La₃AgIn₂ (P3̄m1, no. 164) by r²SCAN => calculated band gap 0.00 eV